Calculated properties

- rutile TiO2, +1.5% biaxial strain parallel to (001): PBE (remark: without LO-TO splitting) top zone-centre optical mode 750 cm⁻¹ [measured: unstrained TiO2 (rutile, P42/mnm): highest zone-centre phonon = 826 cm⁻¹ (B2g, highest Raman-active mode)]